formula; system; theory; remark; core-level Ga 2p3/2 binding-energy shift (relative to Ga bonded to 3 C in gaseous GaEt3) [eV]
bare, unpassivated amorphous InGaZnO4; Ga atom (bonded to 2 C, and to O of the surface) of intact adsorbed GaEt3, coverage 0.86 per nm²; HSE06 ΔSCF on r2SCAN+rVV10 geometries; "not checked against measurements; one small patch, and a learned potential made the glass; partly dissociated, with a bond stretched by over 18%; at best metastable, as a reacted form is lower"; 0.29